| Formula | Symmetry | Case | Method | Result |
|---|---|---|---|---|
| Sr-Hg-In compound SrHg2In2 | I4/mmm, tetragonal | - | PBEsol+D3(BJ) | density of states within about 0.2 eV of the Fermi level 0.380 states/eV per atom |
| tin silicide SnSi3 | Pmma, orthorhombic | uniaxial strain ∥ [001]: -3%, transverse dimensions constant | LDA | density of states within about 0.2 eV of the Fermi level 0.112 states/eV per atom |
| Ca-La-Pd-Zn compound CaLaPdZn2 | Imm2, orthorhombic | +2.4% (100) biaxial strain, out-of-plane dimension fixed | r2SCAN+SOC | density of states within about 0.2 eV of the Fermi level 0.673 states/eV per atom; energy relative to the unstrained cell 9.684 meV/atom; mean in-plane stress, positive in tension 2.691 GPa |
| InB3Sb2As2 | Amm2 | -3% biaxial strain in the (001) plane | r2SCAN | density of states within about 0.2 eV of the Fermi level 0.182 states/eV per atom; energy relative to the unstrained cell 17.63 meV/atom; mean in-plane stress, positive in tension -5.189 GPa |
| calcium cobalt silicide CaCo2Si2 | I4/mmm, tetragonal | - | BEEF-vdW | density of states within about 0.2 eV of the Fermi level 0.449 states/eV per atom |
| LaAu4In2 | I4/mmm | - | r2SCAN+SOC | density of states within about 0.2 eV of the Fermi level 0.300 states/eV per atom |
| Ti-Au-Ag compound Ti2Au3Ag | P4mm, tetragonal | - | LDA | density of states within about 0.2 eV of the Fermi level 0.769 states/eV per atom; largest spin moment on one atom 0.000 μB |
| Mo-Pt compound MoPt2 | Immm, orthorhombic | ε_biax = +0.8% in the (100) plane | r2SCAN | density of states within about 0.2 eV of the Fermi level 0.608 states/eV per atom; mean Fermi velocity 5.331 10⁵ m/s; energy relative to the unstrained cell 3.351 meV/atom; mean in-plane stress, positive in tension 4.407 GPa |
| erbium iridium silicide ErIrSi3 | I4mm, tetragonal | - | PBEsol+U+SOC | density of states within about 0.2 eV of the Fermi level 0.449 states/eV per atom; largest spin moment on one atom 2.798 μB; largest orbital moment on one atom, in size 3.949 μB |
| nickel arsenide Ni2As | Immm, orthorhombic | - | PBEsol | density of states within about 0.2 eV of the Fermi level 0.514 states/eV per atom; mean Fermi velocity 5.061 10⁵ m/s; Drude plasma energy (mean over directions) 5.672 eV; resistivity times mean free path, ρλ (mean over directions) 8.971 10⁻¹⁶ Ω m² |
| Zr-Rh-Cu-Sn compound ZrRhCuSn | F-43m, cubic | - | PBEsol | density of states within about 0.2 eV of the Fermi level 0.311 states/eV per atom; mean Fermi velocity 2.572 10⁵ m/s; shear modulus (Hill average) 29.48 GPa; Young's modulus (Hill average) 83.47 GPa; elastic constant C11 174.2 GPa; elastic constant C12 160.0 GPa |
| Ir4Tl4AlB | C2/m | - | BEEF-vdW | density of states within about 0.2 eV of the Fermi level 0.396 states/eV per atom |